First-principles data

KLaF4 in P-6, ion: F, by: vacancy / the learned potential PET-MAD (on structures that it relaxed and DFT didn't) / F vacancy migration barrier from a machine-learned potential: 0.32 eV / E_m(V_F) for 3D percolation (MLIP): 0.33 eV
LuYF6 in P-1, ion: F, by: vacancy / the learned potential PET-MAD (on structures that it relaxed and DFT didn't) / F vacancy migration barrier from a machine-learned potential: 0.39 eV / E_m(V_F) for 3D percolation (MLIP): 0.58 eV